Task: estimate the rVV10 result for CFN in I4mm.
Answer: calculated minimum direct band gap 5.834 eV

Q: What does hybrid DFT (HSE06) give for Pb5SnSe6 in P-3m1 (+1% uniaxial strain along [0001])?
A: The calculated minimum direct band gap is 0.599 eV, the strain energy is -0.109 meV/atom and the uniaxial stress (tension positive) is 0.534 GPa.

Q: What does r2SCANh give for Pb2CdBeTe4 in P3m1?
A: The calculated minimum direct band gap is 1.537 eV.

Task: estimate the DFT (PBEsol) result for SrLa2SnO6 in R-3.
Answer: calculated minimum direct band gap 4.201 eV

Q: What does hybrid DFT (HSE06) give for NaScAg2Cl6 in R3?
A: The calculated minimum direct band gap is 4.595 eV.

Task: estimate the hybrid DFT (HSE06) result for TlAsP2O6 in P21.
Answer: calculated minimum direct band gap 4.835 eV

Task: estimate the GW (G₀W₀@r2SCAN) result for K2CaBr4 in I4/mmm (on the lattice of Rb2CaBr4).
Answer: calculated minimum direct band gap 6.673 eV

Q: What does rev-vdW-DF2 give for dimorphite (As4S3)?
A: The calculated minimum direct band gap is 1.668 eV.